At the r²SCAN level, HfZr₂N₃ (P3̄m1) shows a logarithmic average phonon frequency ω_log in r2SCAN of 27.5 meV, a clean-limit London penetration depth (r2SCAN) of 33 nm, a coherence length ξ of the defect-free superconductor calculated with the r2SCAN functional of 52 nm, a r2SCAN superconducting gap anisotropy on the Fermi surface of 45 % and a r2SCAN product λ⟨ω²⟩ of EPC constant and mean square phonon frequency of 1199 meV².
At the r²SCAN level, Sc2Ni2Sn (P4/mbm) shows a logarithmic average phonon frequency ω_log in r2SCAN of 16.2 meV, a clean-limit London penetration depth (r2SCAN) of 54 nm, a coherence length ξ of the defect-free superconductor calculated with the r2SCAN functional of 734 nm and a r2SCAN product λ⟨ω²⟩ of EPC constant and mean square phonon frequency of 162 meV².
According to r²SCAN, Ti₃Ga₂N (P4₁32) has a logarithmic average phonon frequency ω_log in r2SCAN of 27.8 meV, a clean-limit London penetration depth (r2SCAN) of 99 nm, a coherence length ξ of the defect-free superconductor calculated with the r2SCAN functional of 405 nm and a r2SCAN product λ⟨ω²⟩ of EPC constant and mean square phonon frequency of 429 meV².
According to r²SCAN, CaY₂Pd₃Al₃ (Amm2) has a logarithmic average phonon frequency ω_log in r2SCAN of 12.8 meV, a clean-limit London penetration depth (r2SCAN) of 60 nm, a coherence length ξ of the defect-free superconductor calculated with the r2SCAN functional of 727 nm and a r2SCAN product λ⟨ω²⟩ of EPC constant and mean square phonon frequency of 132 meV².
At the r²SCAN level, Zr₄BN₃ (Pm3̄m) shows a logarithmic average phonon frequency ω_log in r2SCAN of 31.1 meV, a clean-limit London penetration depth (r2SCAN) of 47 nm, a coherence length ξ of the defect-free superconductor calculated with the r2SCAN functional of 111 nm, a r2SCAN superconducting gap anisotropy on the Fermi surface of 62 % and a r2SCAN product λ⟨ω²⟩ of EPC constant and mean square phonon frequency of 1065 meV².
At the r²SCAN level, Nb₂CAs MAX phase shows a logarithmic average phonon frequency ω_log in r2SCAN of 26.6 meV, a clean-limit London penetration depth (r2SCAN) of 46 nm, a coherence length ξ of the defect-free superconductor calculated with the r2SCAN functional of 623 nm, a r2SCAN superconducting gap anisotropy on the Fermi surface of 29 % and a r2SCAN product λ⟨ω²⟩ of EPC constant and mean square phonon frequency of 542 meV².